Computed values

1. Ti(N(CH3)2)4 adsorbed on Si-terminated C49-TiSi2(021) (axes a < c < b): rev-vdW-DF2 (remark: this method missed its lab check on binding energies) harmonic ΔG_ads at 200 °C, 10 Pa 0.24 eV, harmonic ΔG_ads at 300 °C, 10 Pa 0.63 eV, harmonic ΔG_ads at 400 °C, 10 Pa 1.02 eV
2. clean (100) surface of TiN, reaction Ru(tmm)(CO)3 → Ru(tmm)(CO)2* + CO* (Ru(tmm)(CO)3 = tricarbonyl(trimethylenemethane)ruthenium) at a full inhibitor layer of aniline (bound by aniline → C6H6N* + ½ H2; 4.5 per nm²), slab cell with a surface area of 1.78 nm²: r2SCAN+rVV10 (remark: not checked against measurements; from a constrained structure, not a true saddle; its electronic state is in doubt; the inhibitors move aside, over an unknown barrier) transition-state level, with the zero of energy at the separated reactants 4.18 eV, ΔE‡ (from the adsorbed state) 4.60 eV, change in transition-state energy on inhibition, inhibited minus uninhibited, most favourable site on each surface 4.95 eV
3. SiClOC(CH3)(CHC(CH3)(O))(a) fragmentation to acac(a) + SiCl(a) on (011)-oriented IrSi with a terminating layer of Si (axes chosen so that b < a < c), acac: acetylacetonate: harmonic transition-state theory on optB88-vdW//rev-vdW-DF2 (remark: the same calculation in rev-vdW-DF2 missed its lab check on barriers) log10 k_fwd (s⁻¹) at 200 °C 2.0, log10 k_fwd (s⁻¹) at 300 °C 4.2, log10 k_fwd (s⁻¹) at 400 °C 5.7, log₁₀(k_−1/s⁻¹), reverse step, per site with θ = 1 for each reacting adsorbate, T = 300 °C 12.5
4. CuCl(110), ligand transfer Cl* + H(Me2amd) → Me2amd* + HCl (Me2amd = N,N'-dimethylacetamidinate), which hands Me2amd to a top Cu atom (originally bonded to 3 Cl), 1.60 nm² cell: r2SCAN+rVV10 (remark: not checked against measurements; the product has a lower form; the whole slab distorted, so it may not be the real surface) energy change of reaction, separated reactants to products after desorption 0.34 eV, product desorption energy 0.38 eV
5. amorphous In-Ga-Zn oxide (In:Ga:Zn = 1:3:6), Ga atom (neighbours O at 1.83, 1.88 and 1.88 Å; H at 1.59 Å; nearest metal Zn at 3.05 Å; 1.59 Å from the defect) at an O vacancy holding one H (charge +1; as H on metal; the missing O was bonded to 2 Ga and 2 Zn; nearest metals Ga at 1.8 Å, Ga at 2.3 Å, Zn at 2.3 Å, Zn at 2.5 Å and Zn at 3.2 Å): HSE06 ΔSCF on r2SCAN geometries (remark: not checked against measurements; a learned potential made the glass; without the cell's charged background, about 0.2 eV higher per unit of positive charge) Ga 2p core-level shift (CLS) from the mean Ga binding energy in the pristine film -0.03 eV
6. B1 magnesia, Nb_Mg center, defects of charge +3 at 1 × 10²⁰ cm⁻³, no scattering by free electrons or holes: HSE06 (partly with r2SCAN force constants) + T-matrix and Boltzmann transport (remark: the same calculation in r2SCAN missed its lab check on dopants that give free carriers) phonon thermal conductivity at 300 K with the defect's mass mismatch but unchanged force constants 45.3 W/(m·K)
7. Mn at the Cu/SiO2 coincidence phase boundary, (111) plane of Cu against the O-terminated (0001) plane of α-quartz SiO2, lowest-energy interstitial site, 1 solute per 0.66 nm², 4:1 surface-cell coincidence, twist 0°, SiO2 strain 2.8% and 2.8%: r2SCAN (remark: not checked against measurements; an idealized interface, with no sites tried inside the SiO2) segregation energy ΔE_seg from a bulk Cu substitutional site (negative if bound) -0.62 eV
8. loss of one I atom from adsorbed SiH2I to the surface, forming SiH2* and I*, on Si-terminated CoSi2(111): harmonic transition-state theory on r2SCAN+rVV10//rev-vdW-DF2 (remark: the same calculation in rev-vdW-DF2 missed its lab check on barriers) log10 k_fwd (s⁻¹) at 200 °C 13.0, log10 k_fwd (s⁻¹) at 300 °C 13.1, log10 k_fwd (s⁻¹) at 400 °C 13.0, log₁₀(k_−1/s⁻¹), reverse step, per site with θ = 1 for each reacting adsorbate, T = 300 °C 7.8
9. slab model of the orthorhombic Pca21 ZrO2 (011) surface (free-standing, 8 cation layers), polar axis: c, surface substitution: one O by 2 F, substitutions per face: 2, cell area: 38 Å²: r2SCAN on r2SCAN+rVV10 geometries (remark: not checked against measurements; includes the effect of the field from its faces' net charge; it may have no barrier to the lower form; rough, as the bare film leaves this phase; only metastable) total-energy change per oxygen atom of the bare film replaced by 2 F, with uptake of HF and release of H2O (exothermic if negative) -1.973 eV
10. metallic rhodium (Fm-3m, No. 225), intrinsic stacking fault (ISF) on (111), 2% biaxial tensile strain in the plane: RPBE on r2SCAN geometries (remark: not checked against measurements) fault energy per unit area 155 mJ/m²
11. isolated slab with 5 metal-atom layers built from bulk P21/c Hf0.5Zr0.5O2 in the (-111) orientation, ordering: alternating Hf/Zr planes, surface substitution: O → 2 F, substitutions per face per cell: 1, cell area: 44 Å²: r2SCAN+rVV10 (remark: not checked against measurements) mean bond length of F bound to 1 cation (at the face with the higher vacuum level) 2.03 Å, mean Bader charge of F bound to 1 cation (at the face with the higher vacuum level) -0.77 e, mean d(M–F_2c) on the higher-E_vac face 2.14 Å, avg. F Bader charge (bound to 2 cations, higher-E_vac face) -0.76 e, mean d(M–O_3c) on the higher-E_vac face 2.13 Å, avg. O Bader charge (bound to 3 cations, higher-E_vac face) -1.31 e
12. Mo3Al (Pm-3n, No. 223), one O atom captured by the Mo monovacancy, O with 1 Al and 3 Mo neighbors: r2SCAN shortest O-Al interatomic distance 1.83 Å, shortest O-Mo interatomic distance 2.07 Å, distance from O to the nearest ideal Mo lattice site (vacant) 1.29 Å